Calculated properties

When wurtsalt ZnZrN2 in #156 is calculated with r2SCAN meta-GGA, the hole mass in the heaviest direction is 1.61 mₑ, the holes' distance to the next band at their edge is 0.00 eV, the electrons' least distance to the next band, among the states near their edge is 1.56 eV, the holes' least distance to the next band, among the states near their edge is 0.00 eV, the distance from the electrons' edge to the other spin's is 0.00 eV and the distance from the holes' edge to the other spin's is 0.00 eV. When ZnGaON in #26 is calculated with r2SCAN meta-GGA, the electron mass in the lightest direction is 0.18 mₑ, the electron mass in the heaviest direction is 0.19 mₑ, the density-of-states mass of the electrons is 0.17 mₑ, the electrons' distance to the next band at their edge is 2.83 eV, the electrons' least distance to the next band, among the states near their edge is 2.69 eV and the hole mass in the lightest direction is 0.39 mₑ. We ran HSE06 hybrid DFT on ordered InTe0.5Se0.5 in #187 and found that its computed band gap is 0.70 eV. We ran r2SCAN meta-GGA on MgAuIn in #216 and found that its formation energy is -0.47 eV per atom. When Mg2TiSiO6 in #146 is calculated with r2SCAN meta-GGA, the formation energy is -3.07 eV per atom. When TaS3 in P21/m is calculated with vdW-DF3-opt2, the exfoliation energy is 28.1 meV/Å². When Li2SrSiO4 in P3121 is calculated with at 0 K, r2SCAN, the largest clamped Pockels coefficient r is 0.06 pm/V, the largest clamped n³r is 0.30 pm/V and the largest clamped n³r over the permittivity along the field is 0.03 pm/V. When SrCuSi in #187 is calculated with DFT (PBEsol), the logarithmic mean energy of the phonons that couple is 16.4 meV, the London penetration depth without defects is 47 nm, the coherence length without defects is 2837 nm and the product of λ and the phonons' mean square energy is 168 meV². We ran DFT (PBEsol) on Lu2Au3Hg in #99 and found that its logarithmic mean energy of the phonons that couple is 9.1 meV and its product of λ and the phonons' mean square energy is 25 meV². When Sb7As5O18 in #7 is calculated with HSE06+D3, the computed band gap is 3.34 eV. When NaZnFe2O4 in #166 is calculated with r2SCAN meta-GGA, the formation energy is -1.58 eV per atom. When LuGeF7 in #176 is calculated with r2SCAN meta-GGA (remark: without LO-TO splitting), the highest zone-center phonon frequency is 706 cm⁻¹. We ran HSE06 hybrid DFT on Li2Hg2GePo5 in #5 and found that its computed band gap is 0.53 eV. When RbAu(IO3)4 in #1 is calculated with r2SCAN meta-GGA, the density is 5.28 g/cm³, the energy above competing phases is -6 meV/atom and the cohesive energy is 2.86 eV/atom. We ran r2SCAN meta-GGA on Ba2PdH6 in Fmmm and found that its density is 4.66 g/cm³, its energy above competing phases is 46 meV/atom and its cohesive energy is 2.99 eV/atom. We ran r2SCAN+rVV10 on TaO2(ClO2) in #7 and found that its volume is 14.3 Å³ per atom. We ran r2SCAN+rVV10 on Be(N3)Cl in #174 and found that its density is 1.85 g/cm³, its energy above competing phases is 305 meV/atom and its cohesive energy is 4.36 eV/atom. When BaHg2F6 in #139 is calculated with r2SCAN meta-GGA, the density is 7.57 g/cm³, the energy above competing phases is 41 meV/atom and the cohesive energy is 3.34 eV/atom. We ran PBEsol, quasi-harmonic to first order on anatase TiO2 in I41/amd and found that its mean linear thermal expansion at 300 K by PBEsol is 5.8 10⁻⁶/K, its mean linear thermal expansion from 300 to 1000 K by PBEsol is 7.3 10⁻⁶/K, its mean Grüneisen parameter at 300 K by PBEsol is 1.14, its thermal pressure coefficient at 300 K by PBEsol is 3.11 MPa/K, its thermal expansion along a at 300 K by PBEsol is 6.8 10⁻⁶/K and its thermal expansion along b at 300 K by PBEsol is 6.8 10⁻⁶/K. Experiment gives TiO2 (I41/amd) a linear thermal expansion coefficient of 10.2 10⁻⁶/K (anatase, polycrystal) and a linear thermal expansion coefficient of 4.68 10⁻⁶/K (anatase, in the basal plane, 313 K). Experiment gives TiO2 (phase not stated) a Grüneisen parameter of 1.72. We ran r2SCAN+rVV10 on ordered ReSe1.5S0.5 in #44 and found that its volume is 19.3 Å³ per atom. When Ca2AlNbO6 in #148 is calculated with r2SCAN meta-GGA, the density is 4.43 g/cm³, the energy above competing phases is 10 meV/atom and the cohesive energy is 6.40 eV/atom. When NbC in #194 is calculated with r2SCAN, from the optical spectrum, the plasma energy of the free electrons is 5.42 eV. We ran r2SCAN+rVV10 on KSn3SbTe5 in #166 and found that its formation energy is -0.42 eV per atom. We ran HSE06 hybrid DFT on Hf2GeN2I4 in #6 and found that its computed band gap is 2.02 eV.